DFT results

formula  symmetry  theory  result
Hg₃PaSe₂F₆  C2/m, #12  r²SCAN+rVV10  minimum protactinium–fluorine bond distance d_min 2.10 Å; minimum mercury–selenium bond distance d_min 2.49 Å
Y₂NiRh  P2₁/m, #11  r2SCAN meta-GGA  minimum nickel–rhodium bond distance d_min 2.58 Å; minimum yttrium–nickel bond distance d_min 2.87 Å
La2ScAs2  P4/mbm  r²SCAN+rVV10  minimum scandium–arsenic bond distance d_min 2.93 Å; minimum lanthanum–arsenic bond distance d_min 2.97 Å
MnFe₄Ru  F4̄3m, #216  r2SCAN meta-GGA  nearest-neighbour spacing d(Fe–Fe) 2.36 Å; minimum iron–ruthenium bond distance d_min 2.79 Å; minimum manganese–iron bond distance d_min 2.79 Å
Rb2SeS  Cmcm  r²SCAN+rVV10  minimum selenium–sulfur bond distance d_min 2.27 Å; minimum rubidium–sulfur bond distance d_min 3.28 Å
CuCo₄GaSe₈  F4̄3m, #216  r2SCAN meta-GGA  minimum cobalt–selenium bond distance d_min 2.36 Å; minimum copper–selenium bond distance d_min 2.41 Å; minimum gallium–selenium bond distance d_min 2.42 Å
Co₅Rh₂  C2/c, #15  r2SCAN meta-GGA  nearest-neighbour spacing d(Co–Co) 2.38 Å; minimum cobalt–rhodium bond distance d_min 2.50 Å
RbCuPdS₅  P2₁/m, #11  r2SCAN meta-GGA  nearest-neighbour spacing d(S–S) 2.04 Å; minimum copper–sulfur bond distance d_min 2.24 Å; minimum palladium–sulfur bond distance d_min 2.37 Å; minimum rubidium–sulfur bond distance d_min 3.40 Å
ScPtZn₄  Pmma, #51  r2SCAN meta-GGA  minimum platinum–zinc bond distance d_min 2.46 Å; nearest-neighbour spacing d(Zn–Zn) 2.57 Å; minimum scandium–platinum bond distance d_min 2.64 Å
BaCa₂Mg₉  R3̄m, #166  r2SCAN meta-GGA  nearest-neighbour spacing d(Mg–Mg) 3.08 Å; minimum calcium–magnesium bond distance d_min 3.62 Å; minimum barium–magnesium bond distance d_min 3.63 Å
Tl₂CeScTe₄  P2/m, #10  r²SCAN+rVV10  minimum scandium–tellurium bond distance d_min 2.97 Å; minimum cerium–tellurium bond distance d_min 3.16 Å; minimum thallium–tellurium bond distance d_min 3.36 Å
KAg₂Sb₂  C2/m, #12  r²SCAN+rVV10  minimum silver–antimony bond distance d_min 2.81 Å; minimum potassium–silver bond distance d_min 3.49 Å
RbInI₄  R3c, #161  r²SCAN+rVV10  minimum indium–iodine bond distance d_min 2.72 Å; minimum rubidium–iodine bond distance d_min 3.63 Å
K5AmMo4O16  P2/m  r2SCAN meta-GGA  minimum molybdenum–oxygen bond distance d_min 1.73 Å; minimum americium–oxygen bond distance d_min 2.32 Å; minimum potassium–oxygen bond distance d_min 2.59 Å
Rb₂Ag₄S₃  C2/m, #12  r2SCAN meta-GGA  minimum silver–sulfur bond distance d_min 2.48 Å; minimum rubidium–sulfur bond distance d_min 3.32 Å
C10H12N2O8S2  P-1  r²SCAN+rVV10  minimum hydrogen–nitrogen bond distance d_min 1.04 Å; minimum carbon–hydrogen bond distance d_min 1.08 Å; minimum oxygen–sulfur bond distance d_min 1.44 Å; nearest-neighbour spacing d(O–O) 1.48 Å
Sc2ZrIr3  P4/mmm  r2SCAN meta-GGA  minimum scandium–iridium bond distance d_min 2.78 Å; minimum zirconium–iridium bond distance d_min 2.83 Å
Ti₄Ni₁₅Zn  P4/mmm, #123  r2SCAN meta-GGA  minimum titanium–nickel bond distance d_min 2.49 Å; nearest-neighbour spacing d(Ni–Ni) 2.50 Å; minimum nickel–zinc bond distance d_min 2.50 Å
CsAgThTe₃  Cmcm, #63  r²SCAN+rVV10  minimum silver–tellurium bond distance d_min 2.80 Å; minimum thorium–tellurium bond distance d_min 3.13 Å; minimum cesium–tellurium bond distance d_min 3.78 Å
AgMnF₆  I4/mmm, #139  r²SCAN+U  minimum manganese–fluorine bond distance d_min 1.79 Å; minimum silver–fluorine bond distance d_min 2.08 Å
Li₂NpMo₂O₁₀  P1̄, #2  r2SCAN meta-GGA  minimum molybdenum–oxygen bond distance d_min 1.75 Å; minimum neptunium–oxygen bond distance d_min 1.78 Å; minimum lithium–oxygen bond distance d_min 2.00 Å
C₈H₁₅Cl₃N₂O₄  P2₁, #4  r²SCAN+rVV10  minimum hydrogen–nitrogen bond distance d_min 1.03 Å; minimum carbon–hydrogen bond distance d_min 1.09 Å; minimum carbon–oxygen bond distance d_min 1.24 Å; nearest-neighbour spacing d(C–C) 1.51 Å; minimum carbon–chlorine bond distance d_min 1.78 Å
BaLaAu₂  P4/mmm, #123  r2SCAN meta-GGA  minimum lanthanum–gold bond distance d_min 3.18 Å; minimum barium–gold bond distance d_min 3.58 Å
Sc5RuIn4  P4/mmm  r2SCAN meta-GGA  minimum scandium–ruthenium bond distance d_min 2.76 Å; minimum scandium–indium bond distance d_min 3.10 Å